Calculated properties

HISS predicts that L12 Fe3Ga (Pm-3m) has a calculated bandgap of 0.00 eV.
r2SCAN0 predicts that Ga₂In₃BAs₆ (P3m1, trigonal) (remark: doubtful: the run may have ended in a false, metastable or unconverged electronic or spin state) has a calculated bandgap of 0.53 eV.
r2SCAN+rVV10 predicts that Sc₆Sn₃Te₁₁Se (Cm, monoclinic) has a calculated bandgap of 0.50 eV.
DFT (PBEsol) gives Fe₂USi₂ (I4/mmm, tetragonal) a calculated bandgap of 0.00 eV. Experimentally, Fe2USi2 (I4/mmm) has a band gap of 0 eV (ThCr2Si2 type, a metal, no gap).
DFT (PBEsol) predicts that TaHfO₄ (P4/nmm, tetragonal) has a calculated bandgap of 0.00 eV.
HSE06 hybrid DFT predicts that ordered AlSn₀.₅Ge₀.₅SbTe₄ (Pm, monoclinic) (lattice fixed to that of Sc₂SnGeSb₂Te₈) has a calculated bandgap of 0.30 eV.
HSE06@PBE gives Ga5AlP2As4 (Pmm2) (+5.4% shear strain between [010] and [001]) a calculated bandgap of 1.49 eV.
HSE06 hybrid DFT gives P₂Se (P3̄m1, trigonal) a calculated bandgap of 0.00 eV.